Computed values

- inverse trirutile WCr₂O₆ (space group P4₂/mnm): r²SCANh computed electronic band gap 2.41 eV
- anti-PbCl2-type rubidium sulfide: HSE06 hybrid DFT computed electronic band gap 3.09 eV
- tetragonal silicon disulfide: DD-r²SCANH computed electronic band gap 4.63 eV
- ZnNa₂SiTe₄ (space group I4̄2m): HSE06 hybrid DFT computed electronic band gap 1.22 eV